Computed values

- an isolated pair of neutral K and Cu atoms, lowest electronic state found, the interaction energy over the bare nuclei's repulsion: scalar-relativistic r2SCAN (remark: not checked against measurements) screening function at an interatomic distance of 0.5 Å 0.0660, screening function at an interatomic distance of 0.6 Å 0.0420, screening function at an interatomic distance of 0.7 Å 0.0270, screening function at an interatomic distance of 0.8 Å 0.0181, screening function at an interatomic distance of 0.9 Å 0.0127, screening function at an interatomic distance of 1 Å 0.00897
- neutral F atom interacting with a neutral Cu atom in vacuum, lowest electronic state found, interaction energy divided by the bare nuclear Coulomb repulsion: scalar-relativistic r2SCAN (remark: not checked against measurements) screening function at an interatomic distance of 0.45 Å 0.0825, screening function at an interatomic distance of 0.5 Å 0.0653, screening function at an interatomic distance of 0.6 Å 0.0424, screening function at an interatomic distance of 0.7 Å 0.0285, screening function at an interatomic distance of 0.8 Å 0.0193, screening function at an interatomic distance of 0.9 Å 0.0126
- neutral Fe atom interacting with a neutral Hg atom in vacuum, lowest electronic state found, interaction energy divided by the bare nuclear Coulomb repulsion: scalar-relativistic r2SCAN (remark: not checked against measurements) screening function at an interatomic distance of 0.35 Å 0.0873, screening function at an interatomic distance of 0.4 Å 0.0678, screening function at an interatomic distance of 0.45 Å 0.0537, screening function at an interatomic distance of 0.5 Å 0.0432, screening function at an interatomic distance of 0.6 Å 0.0279, screening function at an interatomic distance of 0.7 Å 0.0180
- neutral S atom interacting with a neutral V atom in vacuum, lowest electronic state found, interaction energy divided by the bare nuclear Coulomb repulsion: scalar-relativistic r2SCAN (remark: not checked against measurements; r2SCAN's free V atom has a configuration that isn't the lowest in CCSD(T)) screening function at an interatomic distance of 0.8 Å 0.0271, screening function at an interatomic distance of 0.9 Å 0.0183, screening function at an interatomic distance of 1 Å 0.0124, screening function at an interatomic distance of 1.1 Å 0.00863, screening function at an interatomic distance of 1.2 Å 0.00595, screening function at an interatomic distance of 1.3 Å 0.00382
- neutral Ge atom interacting with a neutral Se atom in vacuum, lowest electronic state found, interaction energy divided by the bare nuclear Coulomb repulsion: scalar-relativistic r2SCAN (remark: not checked against measurements) screening function at an interatomic distance of 1.2 Å 0.00346, screening function at an interatomic distance of 1.3 Å 0.00228, screening function at an interatomic distance of 1.4 Å 0.00140, screening function at an interatomic distance of 1.5 Å 0.000742, screening function at an interatomic distance of 1.6 Å 0.000254, screening function at an interatomic distance of 1.8 Å -0.000352
- neutral He atom interacting with a neutral Ag atom in vacuum, lowest electronic state found, interaction energy divided by the bare nuclear Coulomb repulsion: scalar-relativistic r2SCAN (remark: not checked against measurements) screening function at an interatomic distance of 2.2 Å 0.000409, screening function at an interatomic distance of 2.4 Å 0.000268, screening function at an interatomic distance of 2.6 Å 0.000176, screening function at an interatomic distance of 2.8 Å 0.000116
- an isolated pair of neutral Na and P atoms, lowest electronic state found, the interaction energy over the bare nuclei's repulsion: scalar-relativistic r2SCAN (remark: not checked against measurements) screening function at an interatomic distance of 1.4 Å 0.00604, screening function at an interatomic distance of 1.5 Å 0.00480, screening function at an interatomic distance of 1.6 Å 0.00370, screening function at an interatomic distance of 1.8 Å 0.00171, screening function at an interatomic distance of 2 Å 0.000416, screening function at an interatomic distance of 2.2 Å -0.000614
- neutral He atom interacting with a neutral Ca atom in vacuum, lowest electronic state found, interaction energy divided by the bare nuclear Coulomb repulsion: scalar-relativistic r2SCAN (remark: not checked against measurements) screening function at an interatomic distance of 0.6 Å 0.0850, screening function at an interatomic distance of 0.7 Å 0.0647, screening function at an interatomic distance of 0.8 Å 0.0509, screening function at an interatomic distance of 0.9 Å 0.0402, screening function at an interatomic distance of 1 Å 0.0314, screening function at an interatomic distance of 1.1 Å 0.0241
- neutral K atom interacting with a neutral Re atom in vacuum, lowest electronic state found, interaction energy divided by the bare nuclear Coulomb repulsion: scalar-relativistic r2SCAN (remark: not checked against measurements; lacks spin-orbit coupling, which matters here) screening function at an interatomic distance of 1.6 Å 0.000894, screening function at an interatomic distance of 1.8 Å 0.000457, screening function at an interatomic distance of 2 Å 0.000268, screening function at an interatomic distance of 2.2 Å 0.000136, screening function at an interatomic distance of 2.4 Å 4.79e-05, screening function at an interatomic distance of 2.6 Å -1.22e-05
- neutral Ne atom interacting with a neutral Rh atom in vacuum, lowest electronic state found, interaction energy divided by the bare nuclear Coulomb repulsion: scalar-relativistic r2SCAN (remark: not checked against measurements) screening function at an interatomic distance of 1.1 Å 0.00766, screening function at an interatomic distance of 1.2 Å 0.00531, screening function at an interatomic distance of 1.3 Å 0.00366, screening function at an interatomic distance of 1.4 Å 0.00250, screening function at an interatomic distance of 1.5 Å 0.00170, screening function at an interatomic distance of 1.6 Å 0.00116
- neutral Be atom interacting with a neutral Te atom in vacuum, lowest electronic state found, interaction energy divided by the bare nuclear Coulomb repulsion: scalar-relativistic r2SCAN (remark: not checked against measurements) screening function at an interatomic distance of 0.4 Å 0.114, screening function at an interatomic distance of 0.45 Å 0.0952, screening function at an interatomic distance of 0.5 Å 0.0803, screening function at an interatomic distance of 0.6 Å 0.0566, screening function at an interatomic distance of 0.7 Å 0.0396, screening function at an interatomic distance of 0.8 Å 0.0280
- neutral V atom interacting with a neutral Ba atom in vacuum, lowest electronic state found, interaction energy divided by the bare nuclear Coulomb repulsion: scalar-relativistic r2SCAN (remark: not checked against measurements) screening function at an interatomic distance of 0.7 Å 0.0240, screening function at an interatomic distance of 0.8 Å 0.0172, screening function at an interatomic distance of 0.9 Å 0.0125